Simulation summary

## Mg2BeP2 in I-42d, #122
DFT-HSE06 results
volume per atom: 15.9 A^3/atom

## orthorhombic yttrium nickelate
DFT-r2SCAN results
density: 6.19 g/cm^3
E_compound − E_competing phases: -50 meV/atom
E_coh per atom: 5.98 eV/atom
DOS at E_F: 0.11 per eV per atom